{"compound": "amorphous In-Ga-Zn oxide (In:Ga:Zn = 3:1:1)", "system": "In atom (bonded to 6 O; 3.74 Å from the defect) at an O vacancy holding two H (charge 0; as two H on metals; the missing O was bonded to 2 In and 2 Zn; nearest metals Zn at 1.9 Å, In at 2.2 Å, Zn at 2.5 Å, In at 2.5 Å and Zn at 3.0 Å)", "method": "HSE06 on r²SCAN geometries", "remark": "such values missed their lab check, which had only other elements; a learned potential made the glass", "quadrupole coupling C_Q of ¹¹⁵In [MHz]": 188}
{"compound": "wurtzite AlN with Be on 25% of the cation sites and Ti on 25% of the cation sites", "system": "stress-free, one quasi-random Al24Be12Ti12N48 cell", "method": "r²SCAN+rVV10", "remark": "linear only in small strains", "longitudinal sound speed along c at open circuit [km/s]": 8.35}
{"compound": "gaseous Ga(OiPr)2⁺", "system": "singlet, cation of: diisopropoxogallium", "method": "ωB97X-D3(BJ)", "zero-point energy [eV]": 5.367}
{"compound": "stack of α-In2Se3-type Ga2Se3 (fourfold side down), α-In2Se3-type Ga2Se3 (fourfold side up) and α-In2Se3-type Ga2Se3 (fourfold side up) (bottom to top) in AbBcA BaCcB CbAaC stacking", "system": "site letters run upward through the stack, cations lowercase and anions uppercase", "method": "rev-vdW-DF2", "remark": "not checked against measurements; rough, as the gap is nearly or fully closed", "interlayer binding energy (per interface) [meV/Å²]": 17.02, "electrostatic potential step (vacuum above minus below) [mV]": 846.6, "out-of-plane 2D polarization (positive upward) [pC/m]": 7.496}
{"compound": "Cu", "space_group": "Fm3̄m", "system": "freestanding 1.24-nm-thick (111)-oriented thin film, 6 layers of atoms, upper face decorated with ordered oxygen adatoms at an areal density of 9 nm⁻²", "method": "PBEsol on rescaled r²SCAN geometries", "remark": "functionals differ widely on its moments", "largest atomic magnetic moment [μB]": 0.00}
{"compound": "t-phase Hf₀.₅Zr₀.₅O₂ (space group P42/nmc) with 6.25 cation% Ge and 6.25 cation% Ti", "system": "stress-free, Hf₁₄Zr₁₄Ge₂Ti₂O₆₄ SQS supercell, one configuration", "method": "HSE06", "remark": "not checked against measurements; the tetragonal cell is distorted, and is tetragonal only on average; the cell is held, and may deform if free", "mean optical permittivity": 4.49}
{"compound": "V_O in a-In-Zn-O (In:Zn = 1:3)", "system": "first shell of O site = 4 Zn, mean, n = 3 sites", "method": "HSE06", "remark": "a learned potential made the glass; probably too shallow; leaves out levels buried in the valence band; some of its traps are shallow in r2SCAN, and may ionise in a larger cell", "filled Kohn-Sham defect level relative to the conduction band minimum (charge 0) [eV]": -1.00}
{"compound": "(111)-oriented bixbyite Y₂O₃ with 0.5 oxygen atoms per nm² of its clean surface exchanged for chlorine at 2 Cl per O", "system": "simulation cell with a 1.94 nm² cross-section parallel to the surface", "method": "r²SCAN+rVV10", "mean Bader charge (added Cl bonded to 3 Y) [e]": -0.80, "mean Cl-Y bond length (added Cl bonded to 3 Y) [Å]": 2.853}
{"compound": "H-Si(111) surface with each top Si atom singly terminated", "system": "etch step (*Si)GeF3 + H2O(g) → *SiH + GeF3(OH)(g) (H2O breaking the last Ge-Si back bond), computational cell spanning 1.15 nm² in the surface plane", "method": "transition-state theory on HSE06-D3(BJ)//r²SCAN+rVV10", "remark": "r2SCAN+rVV10 missed its lab check on barriers", "log10 of the rate of crossing the barrier in s⁻¹ (from the gas at 1 Torr, per free site, 25 °C)": -32.2, "log10 of the rate of crossing the barrier in s⁻¹ (from the gas at 1 Torr, per free site, 250 °C)": -17.5, "log10 of the rate of crossing the barrier in s⁻¹ (from the gas at 1 Torr, per free site, 600 °C)": -9.4, "log10 of the rate constant of crossing the barrier in s⁻¹ (from the adsorbed state, 25 °C)": -25.2, "log10 of the rate constant of crossing the barrier in s⁻¹ (from the adsorbed state, 250 °C)": -9.2}
{"compound": "amorphous mixed oxide of indium, gallium and zinc in the atomic proportions 4:1:1", "system": "In atom (bonded to 6 O; 2.97 Å from the defect) at interstitial H (charge +1; as a hydroxyl; nearest metals In at 2.7 Å, In at 2.8 Å, In at 2.9 Å, In at 3.0 Å and In at 3.1 Å)", "method": "r²SCAN", "remark": "such values missed their lab check, which had only other elements; a learned potential made the glass; includes a lasting rearrangement of the glass", "quadrupole coupling C_Q of ¹¹⁵In [MHz]": 341, "field-gradient asymmetry η": 0.47}
{"compound": "LiNbO₃", "space_group": "R3c", "system": "structure type LiNbO₃, compressive load ∥ [0001], other σij = 0", "method": "PBEsol", "true compressive stress (at 12% compressive strain) [GPa]": 24.0, "true compressive stress (at 14% compressive strain) [GPa]": 28.1, "true compressive stress (at 16% compressive strain) [GPa]": 32.1}
{"compound": "InAs", "space_group": "F4̄3m", "system": "(111) intrinsic stacking fault, ε⊥ = +3% (tension positive), energies as enthalpies at the resulting constant normal stress", "method": "PBEsol on r²SCAN geometries", "step in an electron's potential energy across the fault (going towards the cation face) [eV]": 0.012}
{"compound": "densified vitreous SiO₂", "system": "one HCl molecule", "method": "transition-state theory on r²SCAN on r²SCAN+rVV10 geometries", "remark": "not checked against measurements; the glass is a bond-switching model; for the intact gas, which may also react with the glass; uncertain by an order of magnitude or more; a real film may be far more permeable; in some cells the top is approximate, as no saddle converged", "log10 of the permeability in mol/(m s Pa) (dilute gas, 25 °C, median over 5 cells)": -60.2, "log10 of the permeability in mol/(m s Pa) (dilute gas, 200 °C, median over 5 cells)": -43.9, "log10 of the permeability in mol/(m s Pa) (dilute gas, 400 °C, median over 5 cells)": -35.6, "log10 of the permeability in mol/(m s Pa) (dilute gas, 900 °C, median over 5 cells)": -27.1}
{"compound": "amorphous hydrogenated silicon carbonitride (a-SiCN:H) containing 21 at.% hydrogen (Si₄₆N₃₂C₂₆H₂₈ model)", "system": "one H2O molecule", "method": "r²SCAN on r²SCAN+rVV10 geometries", "remark": "not checked against measurements; the glass is a bond-switching model; for the intact gas, which may also react with the glass; may be too low, as a cell with no path isn't counted; in some cells a lower path may be missing", "barrier to permeation (highest point of the easiest path through the glass, relative to the free gas, median over 4 cells) [eV]": 1.15, "barrier to diffusion (highest point of the easiest path through the glass, relative to the lowest site, median over 4 cells) [eV]": 1.67}
{"compound": "gaseous SnCl3(acac)⁻", "system": "doublet, anion of: (acetylacetonato)trichlorotin", "method": "ωB97X-D3(BJ)", "shortest Sn-Cl distance (center to ligand) [Å]": 2.446, "longest Sn-Cl distance (center to ligand) [Å]": 2.504, "shortest Sn-O distance (center to ligand) [Å]": 2.099, "longest Sn-O distance (center to ligand) [Å]": 2.287, "smallest Cl-Sn-Cl angle [degrees]": 96, "largest Cl-Sn-Cl angle [degrees]": 167}
{"compound": "O-deficient, Y-doped monoclinic Hf₀.₅Zr₀.₅O₂ (P21/c), 12.5% of cation sites holding Y and 3.12% of O sites empty for charge neutrality", "system": "stress-free, Hf₁₄Zr₁₄Y₄O₆₂ SQS supercell, one configuration", "method": "HSE06", "remark": "not checked against measurements", "calculated band gap (counting any defect levels) [eV]": 5.21}
{"compound": "B-Ta₂O₅", "system": "H_O, Wyckoff position 8f, coordinated by 2 Ta at 1.92 Å on average", "method": "HSE06", "remark": "a further charge may be stable; this method missed its lab check", "highest stable charge [e]": 1, "lowest stable charge [e]": 0.00}
{"compound": "gas-phase ion-pair dissociation e⁻ + CFI₃ → CI₃⁺ + F⁻ + e⁻", "method": "CCSD(T)//ωB97X-D3(BJ)", "remark": "not checked against measurements", "thermochemical threshold energy at 0 K [eV]": 8.27}
{"compound": "gaseous B(OMe)3⁺", "system": "doublet, cation of: trimethoxyborane", "method": "ωB97X-D3(BJ)", "shortest B-O distance (center to ligand) [Å]": 1.318, "longest B-O distance (center to ligand) [Å]": 1.507, "smallest O-B-O angle [degrees]": 113, "largest O-B-O angle [degrees]": 130}
{"compound": "(001) face of bare monoclinic WO₃", "system": "ordered monolayer of the thiol C8H18S (R-SH → RS* + H*, R = octyl, H* on a surface anion), molecules packed at 3.69 per nm², 2 to a cell", "method": "BEEF-vdW on rev-vdW-DF2 geometries", "remark": "not checked against measurements; protons moved, so the layer isn't quite the equation's product", "reaction energy per molecule (from the uncoated surface and the gas, negative if favourable) [eV]": -1.05}
{"compound": "Ge substituting for In in free-standing monolayer InSe", "method": "dielectric-dependent range-separated hybrid r²SCAN", "remark": "such values missed their lab check", "transition level above valence band (+1/0) [eV]": 2.13, "transition level below conduction band (+1/0) [eV]": 1.05, "transition level relative to the vacuum level (+1/0) [eV]": -4.82, "transition level above valence band (0/-1) [eV]": 2.59, "transition level below conduction band (0/-1) [eV]": 0.59, "transition level relative to the vacuum level (0/-1) [eV]": -4.35}
{"compound": "Os", "space_group": "P6₃/mmc", "system": "freestanding 4.1-nm-thick (0001)-oriented thin film, number of atomic layers N = 19", "method": "r²SCAN", "remark": "not checked against measurements", "excess energy over the bulk crystal (0 K) [eV/atom]": 0.136, "excess energy per nominal surface area (0 K) [J/m²]": 3.19}
{"compound": "the reaction Ti(NH3)Cl4* → Ti(NH3)Cl3* + Cl* on N/Ti-terminated TiN(100)", "method": "r²SCAN+rVV10//rev-vdW-DF2", "remark": "the same calculation in rev-vdW-DF2 missed its lab check", "activation barrier from the adsorbed reactant [eV]": 0.97}
{"compound": "Ti-decorated Σ11 (113)[11̄0] STGB of FCC Ir", "system": "substitutional solute on the Ir site, 2.72 atoms nm⁻²", "method": "PBEsol + Landauer transport", "remark": "the same calculation in r2SCAN missed its lab check on pure metals' clean boundaries; the solute hardly binds there; the solute's site lies off the boundary plane; may not be converged", "specific resistance added to the clean boundary's [fΩ m²]": 0.176, "specific resistance [fΩ m²]": 0.455, "mean electron reflection probability [%]": 48.2, "Landauer conductance per area [×10¹⁵ S/m²]": 1.061}
{"compound": "vacancy of Mo in free-standing monolayer MoS2 (2H) under 2% biaxial compression", "method": "r²SCAN+rVV10 with spin–orbit coupling", "remark": "such values missed their lab check", "transition level above valence band (-1/-2) [eV]": 2.05, "transition level below conduction band (-1/-2) [eV]": -0.13, "transition level relative to the vacuum level (-1/-2) [eV]": -3.98}
{"compound": "clean (110)-oriented NiAl surface", "system": "Cl atom (in Cl2Ga; bonded to Ga) of reacted GaCl3 (split into Cl2Ga (on Al and Ni) and Cl (on Al and Ni)), at a coverage of 1.08/nm²", "method": "r²SCAN+rVV10", "remark": "other products may be lower", "bond length Cl-Ga [Å]": 2.14, "height above the adsorbate-free surface's top heavy atom [Å]": 3.7}
{"compound": "gaseous TaI5", "system": "name: tantalum pentaiodide", "method": "ωB97X-D3(BJ)", "zero-point energy [eV]": 0.092, "lowest harmonic wavenumber [cm-1]": 21, "highest harmonic wavenumber [cm-1]": 237}
{"compound": "an extra Mo atom in amorphous La2O3", "system": "charge +6, Fermi level at mid-gap, mean over cells' lowest sites", "method": "HSE06 on r²SCAN geometries", "remark": "not checked against measurements; a learned potential made the glass; the glass settled further in some cells; this method may prefer other sites", "solution energy (against a free Mo atom) [eV]": -5.68}
{"compound": "GaCl₃/a-InGaZnO₄, clean amorphous surface", "system": "coverage 0.86 × 10¹⁴ cm⁻², molecular state", "method": "r²SCAN+rVV10", "remark": "partly dissociated, with a bond stretched by over 18%; one small patch, and a learned potential made the glass", "deformation energy of the surface [eV]": 1.03, "deformation energy of the adsorbate [eV]": 2.63, "interaction energy of the deformed adsorbate and surface [eV]": -6.87, "nonlocal dispersion term of the adsorption energy [eV]": -0.45, "zero-point energy change on adsorption [eV]": 0.03, "highest harmonic wavenumber of the adsorbate [cm-1]": 402}
{"compound": "gas-phase protolysis Ni(tmeda)Cl2 + HCOOH → Ni(tmeda)(HCOO)Cl + HCl", "system": "tmeda: tetramethylethylenediamine", "method": "ωB97X-V", "Ni-O distance (new bond in the first product) [Å]": 2.07, "Ni-O Mayer bond order (new bond in the first product)": 0.80, "Hirshfeld charge on the Ni in the first product [e]": 0.31}
{"compound": "polar orthorhombic (Pca2_1) Hf₀.₅Zr₀.₅O₂, La on 6.25% of cation sites, Si on 3.12% of cation sites, compensating O vacancies on 1.56% of O sites", "system": "cell relaxed to zero stress, single Zr₁₅Hf₁₄La₂SiO₆₃ SQS, all units switched together through Pbcm, oxygen penetrating the cation planes", "method": "LDA", "remark": "not checked against measurements; includes an atom's hop to another site", "switching barrier [meV per formula unit]": 126.9, "energy of the reversed state relative to the start, with the dopants left in place [meV per formula unit]": -0.8, "spontaneous polarization (half the charge switched along c) [μC/cm²]": 72.6}
{"compound": "neutral C atom interacting with a neutral Fe atom in vacuum", "system": "lowest-lying state found, unrestricted orbitals", "method": "scalar-relativistic CCSD(T)", "remark": "unlike r2SCAN's", "net number of unpaired spins (0.1 Å apart)": 0.00, "net number of unpaired spins (0.2 Å apart)": 0.00, "net number of unpaired spins (0.45 Å apart)": 0.00, "net number of unpaired spins (0.5 Å apart)": 0.00}